| Formula | Case | Theory | Remark | Critical defect density n_c for a 10% loss of lattice thermal conductivity (LTC) at 300 K [cm⁻³] | Critical defect density n_c for a 50% loss of lattice thermal conductivity (LTC) at 300 K [cm⁻³] |
|---|---|---|---|---|---|
| GaN | substitutional boron on the nitrogen site, charge -1, 1 unpaired electron, no free-carrier scattering, averaged over directions | PBEsol (partly with r2SCAN force constants) + T-matrix and Boltzmann transport | the same calculation in r2SCAN missed its lab check on dopants that give free carriers; the defect's scattering is probably a little low; leaves out scattering by the defect's spin or reorientation; the change in the bonds probably reaches beyond the atoms calculated; from a small supercell, whose images affect the defect strongly | 5.9e+18 | 7.2e+19 |
| Si | bromine on a lattice site, charge +2, 1 unpaired electron, no free-carrier scattering | HSE06 (partly with r2SCAN force constants) + T-matrix and Boltzmann transport | the same calculation in r2SCAN missed its lab check on dopants that give free carriers; leaves out scattering by the defect's spin or reorientation; from a small supercell, whose images affect the defect strongly; rough, as an atom is too loosely held to be harmonic | 1.6e+18 | 3.6e+19 |